LDA on r²SCAN+rVV10 geometries predicts that a substrate-free HfO<sub>2</sub> film with a thickness of 2 cation layers, cut parallel to the (100) plane of the polar Pca21 crystal (c as the polar axis, unpassivated) (remark: not checked against measurements; the film left that phase as it relaxed, and what it became depends on the search) has a slab energy in excess of the bulk crystal divided by the total area of both surfaces of 1.678 J/m2, a ΔE vs. bulk monoclinic (P21/c) of 1371.5 meV per cation and a magnitude of the vacuum-level step across the film of 0.00 eV.
PBEsol on r²SCAN+rVV10 geometries gives a substrate-free ZrO<sub>2</sub> film with a thickness of 8 cation layers, cut parallel to the (011) plane of the polar Pca21 crystal (polar axis c, with 1 × (O²⁻ added on the positive face and O²⁻ taken off on the negative face) per 38 Å² cell) (remark: not checked against measurements; includes the effect of the field from its faces' net charge; it may have no barrier to the lower form; only metastable) a slab energy in excess of the bulk crystal divided by the total area of both surfaces of 1.591 J/m2 and a ΔE vs. bulk monoclinic (P21/c) of 521.9 meV per cation.
one-shot HSE06 on r²SCAN+rVV10 orbitals and geometries gives a freestanding (100)-oriented tetragonal Hf<sub>0.5</sub>Zr<sub>0.5</sub>O<sub>2</sub> (P42/nmc) thin film with a thickness of 8 cation layers (pristine surface, alternating planes of hafnium and zirconium, indexed using lattice parameters 3.6, 3.6 and 5.2 Å) (remark: not checked against measurements; the film left that phase as it relaxed, and what it became depends on the search) a slab energy in excess of the bulk crystal divided by the total area of both surfaces of 1.168 J/m2 and a ΔE vs. bulk monoclinic (P21/c) of 463.5 meV per cation.